First-principles data

compound; space group; system; theory; remark; result
clean bixbyite In2O3(111); -; ligand transfer O* + SOF2 → O-SOF* + F*, which hands F to a top In atom (originally bonded to 5 O), simulation cell with a 1.78 nm² cross-section parallel to the surface; transition-state theory on rev-vdW-DF2//r2SCAN+rVV10; "not checked against measurements; a higher saddle may lie on the way; a ligand has nearly transferred in the adsorbed state"; "log10 k_ads→TS (s⁻¹) at 150 °C, adsorbed state as reactant 2.9; log10 k_ads→TS (s⁻¹) at 250 °C, adsorbed state as reactant 4.9; log10 k_ads→TS (s⁻¹) at 350 °C, adsorbed state as reactant 6.3"
carbon (C); Fd-3m; Ge at a substitutional site paired with N at a substitutional site, lowest-energy structure taken separately for each charge; r²SCAN; -; "lowest eigenvalue of the elastic dipole tensor in charge state +1, with the Fermi level at the VBM (positive for lattice expansion) 27.8 eV; median eigenvalue of Pij for q = +1 and EF = Ev (positive = lattice expansion) 31.1 eV; elastic dipole tensor, max. principal value (q = +1, EF at VBM, > 0 for expansion) 31.1 eV"
m-zirconium(IV) oxide; -; substitutional Ge on the Zr site paired with substitutional La on the Zr site, charge 0, spin 1/2, about C1 symmetry, nucleus: O with 3 Zr at 2.05 to 2.17 Å, 2.7 Å from the atom with the most spin; HSE06; a lower, rearranged state exists; "smallest-magnitude principal value of the ¹⁷O hyperfine tensor 0.13 MHz; intermediate-magnitude principal value of the ¹⁷O hyperfine tensor 0.19 MHz; largest-magnitude principal value of the ¹⁷O hyperfine tensor -9.60 MHz; core spin-polarisation contribution to A_iso(¹⁷O) 2.54 MHz"
hafnium(III) nitride (HfN); Fm-3m; substitutional Ga on the Hf site; r²SCAN; -; "Bader charge on Ga 1.59 e; μ(Ga) 0 μ_B; relaxation volume ΔV_rel -2.2 Å^3; shortest Ga-N interatomic distance 2.19 Å"
gas-phase dissociative ionization e⁻ + Si(GeH3)(NMe2)3 → Si(GeH3)(NMe2)2⁺ + NMe2 + 2 e⁻; -; -; r2SCAN-D4//ωB97X-D3(BJ); not checked against measurements; thermodynamic energy threshold E_thr at 0 K 9.02 eV
c-boron nitride; -; substitutional C on the B site paired with substitutional Mg on the B site, lowest-energy structure taken separately for each charge; HSE06; not checked against measurements; "change in defect formation energy at -1.5% volumetric strain under hydrostatic deformation, charge state -2, Fermi level at the VBM 532 meV; change in defect formation energy at +1.5% volumetric strain under hydrostatic deformation, charge state -2, Fermi level at the VBM -528 meV; formation energy shift for q = -2 at EF = EV under +2% in-plane biaxial strain on (001), energetically preferred orientation -1586 meV; strain-induced shift in formation energy for the lowest-energy defect orientation, uniaxial stress along [110], -1% strain, q = -2, EF = E_VBM 48 meV; strain-induced shift in formation energy for the lowest-energy defect orientation, uniaxial stress along [110], +1% strain, q = -2, EF = E_VBM -469 meV"
a-SiO2 (4.1 F/nm²); -; "etch step (*O)2SiF2 + HF(g) + H2O(g) → (*O)SiF3 + *OH + H2O(g) (HF breaking the Si-O back bond, with H2O as the proton's relay; once the site has reacted with 1 HF), 1.45 nm² slab cell, reaction at the Si with starting bonds of 1.56 and 1.57 Å to F and 1.60 and 1.60 Å to O, of which the 1.60 Å one is cleaved"; HSE06-D3(BJ)//r2SCAN+rVV10; "r2SCAN+rVV10 missed its lab check on barriers; a barrierless path may exist; a higher saddle may lie on the way; one patch of a glass that a learned potential made; one site of one small amorphous model; the saddle covers only a later part of the step; the surface is metastable, as it has a lower form"; "activation energy from the adsorbed state 0.25 eV; barrier height relative to the separated reactants -0.63 eV; overall activation energy (maximum energy rise from any state to any later state, desorption included) 0.52 eV"
amorphous Ga-Zn oxide (Ga:Zn = 1:1); -; "O atom (neighbours Ga at 1.84 Å (which has 4 O), Zn at 1.97 Å (4 O), Zn at 2.02 Å (3 O), Zn at 2.18 Å (4 O); 2.63 Å from the defect) at an O vacancy holding one H (charge 0; as H on metal; the missing O was bonded to 1 Ga and 3 Zn; nearest metals Zn at 1.7 Å, Zn at 2.0 Å, Ga at 2.2 Å, Zn at 2.7 Å and Zn at 3.0 Å)"; LAK on r2SCAN geometries; "a learned potential made the glass; it may ionize in a larger cell; this form is never the stable one in HSE06"; "s-orbital spin population in the atom's PAW sphere 0.010 electrons; p-projected spin density integrated over the atomic PAW sphere 0.045 electrons"
a shorted capacitor of tetragonal (P4mm) KNbO3 (001) between Fe(001) electrodes; -; 17 cation planes thick, ending in KO, bcc Fe strained to fit the film, abrupt single-domain model, planes counted from the interface that the polarization points away from; r2SCAN+rVV10; not checked against measurements; "mean QTAIM charge of the cations in cation plane 1 0.78 e; mean QTAIM charge of the cations in cation plane 2 2.85 e; mean QTAIM charge of the cations in cation plane 3 0.83 e; mean QTAIM charge of the cations in cation plane 4 2.87 e; mean QTAIM charge of the cations in cation plane 5 0.83 e; mean QTAIM charge of the cations in cation plane 6 2.87 e"
the gas-phase ligand exchange Al(CH3CH(CH3)O)(CH3)2 + In(CH3)3 → Al(CH3)3 + In(CH3CH(CH3)O)(CH3)2; -; -; collision-limit rate theory on ωB97M-V//ωB97X-D3(BJ); "not checked against measurements; no saddle was found, and the real rate may be far lower"; "log10 P_rxn per collision (upper limit, 100 °C, high-P limit) -11.5; log10 P_rxn per collision (upper limit, 200 °C, high-P limit) -9.3; log10 P_rxn per collision (upper limit, 300 °C, high-P limit) -7.8; log10 P_rxn per collision (upper limit, 400 °C, high-P limit) -6.7"
zero-bias junction of w-ZnO(0001) with C-terminated TiC(111) on both sides; -; 8 cation monolayers, single-domain state, abrupt contacts to rs-TiC strained onto the film; PBEsol on r2SCAN+rVV10 geometries; "not checked against measurements; the electrode is strained by up to 5.7%; an electrode reconstructed; sensitive to the k-mesh; a band edge is near the Fermi level in r2SCAN+rVV10, so carriers may spill into the film"; electric field across the film thickness (negative when opposing the polarisation) 4.4 MV/cm
platinum (Pt); -; Rh at a substitutional site; GGA-PBEsol; this method missed its lab check; "change in defect formation energy at -1.5% volumetric strain under hydrostatic deformation -42 meV; change in defect formation energy at +1.5% volumetric strain under hydrostatic deformation 39 meV; E_f(ε) − E_f(0) for biaxial strain ε = -2% in the (111) plane -35 meV; E_f(ε) − E_f(0) for biaxial strain ε = +2% in the (111) plane 47 meV; change in defect formation energy at -1% strain under uniaxial stress along [100] -4 meV; change in defect formation energy at +1% strain under uniaxial stress along [100] 5 meV"
antipolar orthorhombic (Pbca) HfO2 with Er on 6.25% of the cation sites and compensating vacancies on 1.56% of the O sites; -; clamped to the polar phase's (001) plane at +2% biaxial strain, in its own lowest orientation, one quasi-random Hf30Er2O63 cell; GGA-PBEsol; not checked against measurements; relative energy (polar Pca2_1 film = 0) -19.8 meV per formula unit
reaction Ge(SiH3)(OH)2-SiH3 + HF + CH3COOH (aq, Ge-Si cleavage, SiGe cluster model); -; 3 more waters included explicitly, 1 mol dm⁻³ etchant with its components already associated, proceeds associatively; r2SCAN-D4/SMD//B3LYP-D4; this method missed its lab check; G(reactant complex) − G(separated reactants) at 25 °C 9.1 kJ/mol
amorphous In-Zn oxide (In:Zn = 5:1); -; "O atom (bonded to 4 In; 2.97 Å from the defect) at an O vacancy holding one H (charge -1; as H on metal; the missing O was bonded to 3 In; nearest metals In at 1.7 Å, In at 1.9 Å, In at 2.3 Å, Zn at 3.0 Å and In at 3.8 Å)"; r²SCAN; "not checked against measurements; a learned potential made the glass; it may ionize in a larger cell; metals trap two of the electrons, and in HSE06 such forms are almost never as stable as charge +1; without the cell's charged background, about 0.2 eV higher per unit of positive charge; with the core hole its sign may differ"; "initial-state ΔBE(O 1s) vs. the O mean in the defect-free film -0.04 eV; change in the atom's initial-state O 1s binding energy on introducing the defect -0.06 eV"
molybdenum monophosphide (MoP); P-6m2; Au diffusing by the vacancy mechanism, P-site substitutional–vacancy pair, vacancy also on the P site; r²SCAN; not checked against measurements; binding energy of the solute–vacancy pair (positive values mean binding) 0.08 eV
YAG (yttrium aluminium garnet); -; substitutional P on the O site; DD-RSH-CAM; "a further charge may be stable; this method missed its lab check"; most positive stable charge state 7 e
F-decorated O vacancy near the interface of amorphous Al2O3 on amorphous SiO2; -; distance from interface 1 into the amorphous Al2O3: 2.6 Å; HISS; "one site in one model; not checked against measurements"; "detachment energy of fluorine as a free atom, with the charge state staying at +1 6.78 eV; detachment energy of fluorine as a free atom, with the charge state staying at 0 5.59 eV"
additional strontium atom in the amorphous HfO2 matrix; -; q = +2, EF = Eg/2 above the VBM, average of the lowest-energy sites of all cells; PBEsol on r2SCAN geometries; "not checked against measurements; a learned potential made the glass; the glass settled further in some cells"; "E_sol vs. bulk Sr -3.48 eV; insertion energy relative to an isolated Sr atom -5.29 eV"
amorphous InGaZnO4 slab bearing 6.9 OH per square nanometer of surface; -; "band of the Si-H stretch of SiH2 bonded to two O (the lower in wavenumber of 2 such; one mode per cell) at the reacting site after the step O-H* + O-SiH2(NHtBu)* → (O)2SiH2* + tBuNH2 (earlier: SiH2(NHtBu)2 binds at O-H and loses NHtBu as tBuNH2), cell covering 1.2 square nanometres"; GGA-PBEsol; "not checked against measurements; one small patch, and a learned potential made the glass; the product may have lower forms; rough, from few k-points"; in-plane infrared intensity Ix + Iy per cell 360 km/mol
bare AlN(10-10); -; "band of the antisymmetric C-H stretch of CH3 bonded to N (mixed with the C-H stretch of CH3 bonded to N; the 2nd highest in wavenumber of 3 such; 7 modes per cell) at the reacting site after the step Hf(NMe2)4 → Hf(NMe2)3* + NMe2*, 0.9 nm² cell"; HSE06-D3(BJ); the product may have lower forms; harmonic freq. (intensity-weighted avg.) 3036 cm^-1
Pd2Si; P-62m; free-standing 0.19 nm thick (0001) film, 1 atomic layer, both faces Pd/Si-terminated and cut 1.75 Å above the next Pd/Si layer, 300 K, current along [1-100]; PBEsol on rescaled r2SCAN geometries; not checked against measurements; conductivity normalised by its bulk value at the same constant τ 4.29
AlH2(EtCp) adsorbed on Al-terminated Ni2Al3(10-11); -; -; rev-vdW-DF2; "this method missed its lab check on binding energies; an adsorbate's ring lies on the surface, and has nearly left its metal"; "harmonic ΔG_ads at 200 °C, 10 Pa -0.89 eV; harmonic ΔG_ads at 300 °C, 10 Pa -0.55 eV; harmonic ΔG_ads at 400 °C, 10 Pa -0.21 eV"
hydroxylated hexagonal La2O3(0001), with 10.0 OH per nm²; -; "N atom (in C6H18N3Zr; bonded to 2 C and Zr; accepting an H bond from O; one of 3 alike) of the adsorbed product of the step O-H* + Zr(NMe2)4 → O-Zr(NMe2)3* + HNMe2, coverage 0.83 per nm²"; PBEsol ΔSCF on r2SCAN+rVV10 geometries; "its lab check passed, but had no case like this; one of several forms of this termination; the surface is metastable, as it has a lower form; the product may have lower forms; a little less sure, as it converged slowly"; N 1s binding energy (referenced to the vacuum level of the adsorbate-free surface, calibrated to one measured line) 401.08 eV